Computed values

At the PBE0-D3(BJ) level, the gas-phase reaction Ir(acac)3 + HF → IrF(acac)2 + Hacac (acac: acetylacetonato) (remark: not checked against measurements) shows a reaction enthalpy at 298 K of 174.0 kJ/mol and a reaction entropy at 298 K and 1 bar of 92 J/(mol K). According to CCSD(T)//PBE0-D3(BJ), the gas-phase reaction cyclo[CHCHCHCHCHCHCHCH] → cyclo[CCHCHCHCHCHCHCH] + H has a reaction enthalpy at 298 K of 409.5 kJ/mol.